DFT results

Task: estimate the DFT (r2SCAN) result for interstitial potassium in tantalum nitride Ta4N5 (I4/m).
Answer: q_Bader(K) 0.58 e, K magnetic moment 0 μ_B, defect relaxation volume 12.7 Å^3 and minimum K-N distance 2.34 angstrom

Q: What does DFT (r2SCAN) give for potassium substituting for titanium in Ru-Ti compound RuTi (Pm-3m)?
A: The q_Bader(K) is 0.47 e, the K magnetic moment is 0 μ_B, the defect relaxation volume is 8.9 Å^3, the minimum K-Ru distance is 2.77 angstrom and the minimum K-Ti distance is 3.09 angstrom.